We ran rev-vdW-DF2 on COOH adsorbed on Ru(10-15) with an O precoverage of 8.9 nm⁻² (surface cell area 1.35 nm²) (remark: the search may have missed a lower arrangement of the layer) and found that its net charge of the adsorbed species by Bader analysis is -0.15 e, its work function shift upon adsorption is 0.05 eV and its largest harmonic frequency of the adsorbed species is 3498 cm⁻¹.

When Ru(PF3)3 adsorbed on the Al/Ru-terminated RuAl(110) surface is calculated with rev-vdW-DF2, the net charge of the adsorbed species by Bader analysis is -0.80 e, the work-function difference between the surface with and without the adsorbate, one adsorbate per 1.77 nm² is 0.41 eV and the largest harmonic frequency of the adsorbed species is 837 cm⁻¹.